Simulation summary

cubic Sc$_{4}$Au$_{4}$SnGe$_{3}$ [No. 215] by r²SCAN → formation energy -0.80 eV atom⁻¹
orthorhombic K$_{2}$Tl$_{2}$SeS$_{3}$ [No. 42] by PBEsol → ε$_{s}$ 12.1
Li3AgCl4 [R3m], +1% biaxial strain in the (0001) plane by r²SCAN → unit-cell edge length a 3.952 Å, c 39.23 Å, ρ 2.539 g/cm^3, mean nearest-neighbour distance 2.384 Å, d$_{min}$(Li–first shell) 2.354 Å, maximum first-shell bond length around lithium 2.406 Å
hexagonal SrPd$_{2}$Al$_{3}$ [No. 191], fixed SrCu$_{2}$Al$_{3}$ cell by r²SCAN → computed band gap 0.00 eV
tetragonal ZrNiGe$_{2}$ [No. 129] by r2SCAN+rVV10 → V/N 16.0 A^3/atom
Al6As5N [P31m] by PET-OMat-S+D3(BJ) (machine-learned potential) → polycrystalline longitudinal sound velocity 6.129 km/s, polycrystalline transverse sound velocity 3.376 km/s, Debye temperature (elastic) 412.7 K
tetragonal LaRu$_{2}$Zn$_{2}$C [No. 123] by HSE06 → V/N 15.7 A^3/atom
rhombohedral Au$_{2}$In$_{3}$Ag [No. 160] by PBEsol → density of states within about 0.2 eV of the Fermi energy 0.331 states/eV per atom, G$_{H}$ 15.00 GPa, E$_{VRH}$ 42.43 GPa, elastic stiffness c11 106.5 GPa, elastic stiffness c12 73.14 GPa, elastic stiffness c13 69.81 GPa
tetragonal RuRhAl$_{2}$ [No. 123] by HSE06 → density of states within about 0.2 eV of the Fermi energy 0.202 states/eV per atom, Fermi-surface average of v$_{F}$ 10.83 10⁵ m/s
monoclinic ordered Zr$_{0.25}$Ti$_{0.75}$Se$_{2}$ [No. 8] by GFN1-xTB (tight binding) → V/N 19.8 A^3/atom
rhombohedral BiFeB$_{2}$O$_{6}$ [No. 148], fixed YFeB$_{2}$O$_{6}$ cell by PBEsol+DMFT → largest lasting magnetic moment of any d shell in the paramagnetic regime 4.706 Bohr magnetons, maximum equal-time d-shell moment 4.733 Bohr magnetons
hexagonal AgYAl [No. 194], fixed MgYAl cell by LAK → density of states within about 0.2 eV of the Fermi energy 0.534 states/eV per atom
tetragonal Co$_{2}$NiAl [No. 123] by HSE06 → density of states within about 0.4 eV of the Fermi energy 0.294 states/eV per atom, spin polarisation near the Fermi level -4.92 %, highest Gamma-point phonon wavenumber of the calculated cell 339.4 1/cm, maximum site-projected spin moment 2.012 Bohr magnetons
KRbTl2O2 [Cm] by DD-RSH-CAM → computed band gap 2.51 eV
SnGe4Si [Imm2], at 3 GPa by optB88-vdW (remark: without LO-TO splitting) → highest optical phonon frequency at Γ 367 1/cm
tetragonal CaCoGeSi$_{2}$ [No. 107] by r²SCAN → V/N 16.3 A^3/atom
trigonal Ba$_{3}$Se$_{2}$Te [No. 164], fixed Pb$_{3}$Se$_{2}$Te cell by PBEsol → mean nearest-neighbour distance 3.084 Å, average of the 6 shortest interatomic distances from the Ba site 3.108 Å
BiSAt [P21/m], +3% uniaxial strain along [100] by HSE06+D3(BJ) → computed band gap 1.84 eV
rhombohedral rhodium(III) fluoride [No. 167] by PBEsol+DMFT → computed band gap 2.50 eV
tetragonal ordered Mg$_{0.2}$Zn$_{0.8}$Se [No. 119] by LDA → hole effective mass m$_{h}$* harmonically averaged over directions 0.269 m0
monoclinic Ba$_{3}$CoO$_{6}$ [No. 12] by r²SCAN → unit-cell edge length a 10.24 Å, lattice constant b 5.936 Å, c 6.243 Å, ρ 5.958 g/cm^3, mean nearest-neighbour distance 2.074 Å, conventional-cell β 123.6 deg
monoclinic InMoO$_{4}$F [No. 12] by r2SCAN+rVV10 (remark: doubtful: it relaxed to a cell whose proportions differ from the given one's by over 8%) → V/N 15.9 A^3/atom
tetragonal Ga$_{2}$AlAs$_{3}$ [No. 119] by MGGAC → computed direct gap E$_{g}$,dir 2.320 eV
tetragonal VZn$_{2}$Ga [No. 123] by LDA → formation energy -0.18 eV atom⁻¹
TaIr2Ga [I4/mmm] by MACE-MPA-0 (machine-learned potential) → V/N 15.2 A^3/atom
NbSbP₂O₁₀ [P4mm, tetragonal], ε_biax = +1.6% in the (001) plane by r²SCAN → unit-cell edge length a 6.544 Å, c 3.906 Å, ρ 4.334 g/cm^3, mean nearest-neighbour distance 1.631 Å, d$_{min}$(Nb–first shell) 1.782 Å, maximum first-shell bond length around niobium 2.125 Å
tetragonal Pd$_{2}$AgSn [No. 123] by r2SCAN+rVV10 → formation energy -0.31 eV atom⁻¹
cubic Mn$_{3}$Fe [No. 221] by PBEsol → density of states within about 0.2 eV of the Fermi energy 1.490 states/eV per atom, Fermi-surface average of v$_{F}$ 3.141 10⁵ m/s, G$_{H}$ 153.8 GPa, E$_{VRH}$ 396.8 GPa, elastic stiffness c11 443.4 GPa, elastic stiffness c12 249.8 GPa
CrB-type niobium monoboride, +1.6% biaxial (001) strain at constant perpendicular cell length by SevenNet-0 (machine-learned potential) → elastic strain energy 9.480 meV atom⁻¹, half-trace of the in-plane stress tensor (compression negative) 7.864 GPa
Hf5Pd [P4/mmm] by MACE-MPA-0 (machine-learned potential) → V/N 20.9 A^3/atom
tetragonal ordered Ba$_{0.5}$Ca$_{0.5}$Eu$_{2}$ [No. 123] by r²SCAN → V/N 47.1 A^3/atom
ZnAlAsO [Pca21] by r²SCAN → lowest optical-branch frequency at the BZ center (negative for an imaginary mode) 81.08 1/cm